crystal & system & method & remark & result \\
\hline
low-density amorphous InGaZnO$_{4}$ (5.53 g/cm³) & O atom (neighbours Ga at 1.83 Å (which has 4 O), Ga at 1.88 Å (4 O), Zn at 2.07 Å (5 O); 3.77 Å from the defect) at an O vacancy (charge 0; the missing O was bonded to 1 In, 2 Ga and 1 Zn; nearest metals Zn at 1.5 Å, Ga at 1.7 Å, Ga at 2.3 Å, In at 2.4 Å and Ga at 3.7 Å), 1 eV smearing, energy calibration from the experimental ZnO peak position & LAK with a full core hole on r2SCAN geometries & such values missed their lab check; a learned potential made the glass & onset of the O K-edge absorption (where the cross-section reaches 0.25 Mb) 532.13 eV; centroid of the O K-edge absorption (over 528 to 548 eV) 538.32 eV; peak energy of the O K-edge absorption (1st of 2 peaks) 535.0 eV; peak energy of the O K-edge absorption (2nd of 2 peaks) 539.9 eV \\
a-In–Ga–Zn–O with cation ratio In:Ga:Zn = 2:1:1 & random O atom, no defects & LAK with a full core hole on r2SCAN geometries & such values missed their lab check; a learned potential made the glass & onset of the O K-edge absorption (where the cross-section reaches 0.25 Mb, with 1 eV broadening, calibrated to ZnO's measured peak, mean over 32 sites) 531.67 eV; onset of the O K-edge absorption (where the cross-section reaches 0.25 Mb, with 1 eV broadening, calibrated to ZnO's measured peak, lowest of 32 sites) 530.79 eV; onset of the O K-edge absorption (where the cross-section reaches 0.25 Mb, with 1 eV broadening, calibrated to ZnO's measured peak, highest of 32 sites) 532.64 eV; scatter (1σ) of the onset of the O K-edge absorption (over 32 sites) 0.43 eV; onset of the O K-edge absorption (where the cross-section reaches 0.25 Mb, with 1 eV broadening, calibrated to ZnO's measured peak, mean over the 4 sites where it's bonded to 2 In and 1 Ga) 531.74 eV; onset of the O K-edge absorption (where the cross-section reaches 0.25 Mb, with 1 eV broadening, calibrated to ZnO's measured peak, mean over the 4 sites where it's bonded to 2 In, 1 Ga and 1 Zn) 531.87 eV \\
amorphous In-Ga-Zn oxide (In:Ga:Zn = 10:1:1) & O atom (of a hydroxyl; neighbours In at 2.08 Å (which has 5 O), In at 2.13 Å (6 O); H at 0.970 Å; 0.97 Å from the defect) at interstitial H (charge +1; as a hydroxyl; nearest metals In at 2.5 Å, In at 2.7 Å, Ga at 2.7 Å, In at 2.8 Å and In at 2.9 Å), 1 eV broadening, energy scale calibrated to ZnO's measured peak & r2SCAN with a full core hole & such values missed their lab check; a learned potential made the glass; includes a lasting rearrangement of the glass & onset of the O K-edge absorption (where the cross-section reaches 0.25 Mb) 533.47 eV; centroid of the O K-edge absorption (over 528 to 548 eV) 539.64 eV; peak energy of the O K-edge absorption (1st of 3 peaks) 536.2 eV; peak energy of the O K-edge absorption (2nd of 3 peaks) 539.4 eV; peak energy of the O K-edge absorption (3rd of 3 peaks) 546.9 eV \\
a-In–Ga–Zn–O with cation ratio In:Ga:Zn = 1:1:4 & O atom (neighbours Ga at 1.92 Å (which has 4 O), Ga at 1.98 Å (4 O), Zn at 2.06 Å (4 O), Zn at 2.09 Å (4 O); 1.46 Å from the defect) at an O vacancy (charge +2; the missing O was bonded to 1 In, 1 Ga and 2 Zn; nearest metals Zn at 1.7 Å, Zn at 2.1 Å, Ga at 2.3 Å, In at 2.7 Å and Zn at 3.1 Å), 1 eV smearing, energy calibration from the experimental ZnO peak position & r2SCAN with half a core hole & such values missed their lab check; a learned potential made the glass & onset of the O K-edge absorption (where the cross-section reaches 0.25 Mb) 533.08 eV; centroid of the O K-edge absorption (over 528 to 548 eV) 538.59 eV; peak energy of the O K-edge absorption (the only peak) 536.2 eV \\
a-In–Ga–Zn–O with cation ratio In:Ga:Zn = 1:3:6 & O atom (neighbours Ga at 1.90 Å (which has 4 O), Zn at 1.96 Å (3 O), Zn at 2.03 Å (5 O), Zn at 2.07 Å (3 O); 2.93 Å from the defect) at an O vacancy (charge 0; the missing O was bonded to 1 Ga and 3 Zn; nearest metals Ga at 1.6 Å, Zn at 1.6 Å, Zn at 1.9 Å, Zn at 2.5 Å and Zn at 3.3 Å), 1 eV smearing, energy calibration from the experimental ZnO peak position & LAK with a full core hole on r2SCAN geometries & such values missed their lab check; a learned potential made the glass & onset of the O K-edge absorption (where the cross-section reaches 0.25 Mb) 532.28 eV; centroid of the O K-edge absorption (over 528 to 548 eV) 538.86 eV; peak energy of the O K-edge absorption (1st of 3 peaks) 534.2 eV; peak energy of the O K-edge absorption (2nd of 3 peaks) 537.6 eV; peak energy of the O K-edge absorption (3rd of 3 peaks) 546.2 eV \\
glassy In$_{2}$O$_{3}$ & O atom (neighbours In at 2.12 Å (which has 6 O), In at 2.12 Å (5 O), In at 2.19 Å (5 O)), quenched, defect-free, sample ID 1, 1 eV broadening applied, energy calibrant: measured ZnO peak & r2SCAN with a full core hole & such values missed their lab check; a learned potential made the glass & onset of the O K-edge absorption (where the cross-section reaches 0.25 Mb) 531.25 eV; centroid of the O K-edge absorption (over 528 to 548 eV) 538.06 eV; peak energy of the O K-edge absorption (1st of 2 peaks) 533.3 eV; peak energy of the O K-edge absorption (2nd of 2 peaks) 538.4 eV \\
glassy Ga$_{2}$O$_{3}$ & O atom (neighbours Ga at 1.78 Å (which has 5 O), Ga at 1.78 Å (4 O)), quenched, defect-free, sample ID 2, 1 eV broadening applied, energy calibrant: measured ZnO peak & LAK with a full core hole on r2SCAN geometries & such values missed their lab check; a learned potential made the glass & onset of the O K-edge absorption (where the cross-section reaches 0.25 Mb) 531.77 eV; centroid of the O K-edge absorption (over 528 to 548 eV) 538.68 eV; peak energy of the O K-edge absorption (1st of 3 peaks) 533.7 eV; peak energy of the O K-edge absorption (2nd of 3 peaks) 537.5 eV; peak energy of the O K-edge absorption (3rd of 3 peaks) 546.2 eV \\
a-In–Ga–Zn–O with cation ratio In:Ga:Zn = 1:2:1 & mean spectrum of 8 random O atoms, quenched, defect-free, sample ID 1, 1 eV broadening applied, energy calibrant: measured ZnO peak & r2SCAN with half a core hole & such values missed their lab check; a learned potential made the glass & onset of the O K-edge absorption (where the cross-section reaches 0.25 Mb) 532.11 eV; centroid of the O K-edge absorption (over 528 to 548 eV) 538.83 eV; peak energy of the O K-edge absorption (the only peak) 536.8 eV \\
a-In–Ga–Zn–O with cation ratio In:Ga:Zn = 1:1:2 & O atom (neighbours Ga at 1.80 Å (which has 4 O), Zn at 1.92 Å (4 O), In at 2.08 Å (5 O)), quenched, defect-free, sample ID 2, 1 eV broadening applied, energy calibrant: measured ZnO peak & r2SCAN with half a core hole & such values missed their lab check; a learned potential made the glass & onset of the O K-edge absorption (where the cross-section reaches 0.25 Mb) 532.10 eV; centroid of the O K-edge absorption (over 528 to 548 eV) 538.86 eV; peak energy of the O K-edge absorption (the only peak) 537.2 eV \\
amorphous In-Ga-Zn oxide (In:Ga:Zn = 3:1:1) & O atom (neighbours In at 2.10 Å (which has 6 O), In at 2.12 Å (5 O), In at 2.14 Å (6 O)), defect-free, quenched sample 3, 1 eV broadening, energy scale calibrated to ZnO's measured peak & LAK with a full core hole on r2SCAN geometries & such values missed their lab check; a learned potential made the glass & onset of the O K-edge absorption (where the cross-section reaches 0.25 Mb) 531.23 eV; centroid of the O K-edge absorption (over 528 to 548 eV) 538.20 eV; peak energy of the O K-edge absorption (1st of 2 peaks) 533.2 eV; peak energy of the O K-edge absorption (2nd of 2 peaks) 535.5 eV \\
a-In–Ga–Zn–O with cation ratio In:Ga:Zn = 2:1:2 & O atom (neighbours Ga at 1.87 Å (which has 4 O), Ga at 1.88 Å (4 O), Zn at 2.16 Å (5 O); 1.51 Å from the defect) at an O vacancy (charge +2; the missing O was bonded to 2 In, 1 Ga and 1 Zn; nearest metals Zn at 1.9 Å, Ga at 2.0 Å, In at 2.4 Å, In at 2.6 Å and Ga at 3.3 Å), 1 eV smearing, energy calibration from the experimental ZnO peak position & r2SCAN with half a core hole & such values missed their lab check; a learned potential made the glass & onset of the O K-edge absorption (where the cross-section reaches 0.25 Mb) 532.12 eV; centroid of the O K-edge absorption (over 528 to 548 eV) 538.66 eV; peak energy of the O K-edge absorption (1st of 3 peaks) 534.9 eV; peak energy of the O K-edge absorption (2nd of 3 peaks) 539.0 eV; peak energy of the O K-edge absorption (3rd of 3 peaks) 540.9 eV \\